DFT results

According to rev-vdW-DF2, the Co(CH$_3$N(CH$_3$)CH$_2$CHN(CH$_3$)CH$_3$) fragment adsorbed on the (0001) surface of cobalt has a shortest bond from adsorbate Co to surface Co of 2.21 Å, a nearest-neighbour N_ads–Co_surf distance of 2.10 Å, a nearest-neighbour C_ads–Co_surf distance of 2.04 Å, a longest carbon-nitrogen bond length in the adsorbate of 1.50 Å, a r(C–C) within the adsorbate of 1.54 Å and a d(Co–N) in the adsorbate of 2.04 Å.